First-principles data

PBE gives a (110)-oriented surface of indium(III) nitride (F-43m) (12.5 Å slab) an E_vac − E_CBM of 4.83 eV. Experimentally, InN (P63mc) has an electron affinity of 5.8 eV (approximate). r²SCAN gives a (10-10)-oriented surface of w-boron nitride (19.9 Å slab) (remark: doubtful: it includes the strain energy of another functional's geometry) a surface formation energy of 2.14 J/m^2. MACE-MPA-0 (machine-learned potential) gives neutral V_Al in α-aluminium oxide (supercell size: 40 atoms, chemical potential limit: O-rich) a formation enthalpy of 3.69 eV. BLYP gives a (010)-oriented surface of TiWSi2 (P-6m2) (7.4 Å slab) an electronic DOS in a window of about ±0.2 eV centered on the Fermi energy of 0.838 states/eV per atom. PBE gives a (010)-oriented surface of Ca4CTeI2 (C2/m) (6.2 Å slab) a mean NN distance of 2.647 Å, a separation of the film's two opposite outermost atomic planes of 4.656 Å and a smallest interatomic separation of 1.328 Å. PBE predicts that In8P6AsSb (Cm) has a formation energy per atom of -0.20 eV per atom. r²SCAN gives neutral Cu_Al (site 5 of 5) in Al7Cu (P2/m) (32-atom supercell) an electronic DOS in a window of about ±0.4 eV centered on the Fermi energy of 0.352 states/eV per atom. r²SCAN gives a (11-20) film of PtNiAl3 (about 8 Å thick, with Ru for the outermost Al) a total magnetic moment per atom of 0.08 μB per atom. r²SCAN gives ordered GaSb0.25P0.75 (P-43m) a volume per atom of 22.2 A^3/atom. PBE gives neutral Li_i in AlGa2In5Sb8 (Amm2) (32-atom supercell, referenced to the pure elements) (remark: doubtful) a formation enthalpy of -0.34 eV. vdW-DF-C09 predicts that a two-dimensional crystal of HfSeTe (P3m1) (layer count 4) has an electronic DOS in a window of about ±0.2 eV centered on the Fermi energy of 0.201 states/eV per atom. GFN1-xTB (tight binding) gives In3Ga2AlP6 (Pm) a volume per atom of 23.9 A^3/atom. PBE+D3(BJ) predicts that a two-dimensional crystal of GaInSeTe (P3m1) (layer count 2) has an E_vac − E_CBM of 3.91 eV. PET-OMAD-S (machine-learned potential) gives MgCs2AsI (Cc) a volume per atom of 41.9 A^3/atom. r²SCAN predicts that P_Sb in gold diantimonide (Pa-3) (1 out of 16) has a substitution energy of 0.54 eV. PBE+D3(BJ) gives a two-dimensional crystal of ferrous sulfide (P4/nmm) (layer count 4) (remark: doubtful) an electronic DOS in a window of about ±0.2 eV centered on the Fermi energy of 0.517 states/eV per atom.